Si substituting for Al at the coincidence interface of RuAl(110) with O-terminated α-quartz SiO2(0001), most stable site, one solute atom per 1.26 nm², matched at 10:6 surface cells, rotated by 0°, SiO2 strained by 1.1% and -1% | r2SCAN meta-GGA (remark: an idealized interface, with no sites tried inside the SiO2; the partner has distorted; may not be fully relaxed; the host has moments that may be an artifact; the interface was relaxed in a higher electronic state) | shortest Si-Ru distance from the solute: 2.40 Å | shortest Si-Al distance from the solute: 2.88 Å | Bader charge of the Si solute: 0.59 e | Voronoi volume of the Si solute: 14.1 Å³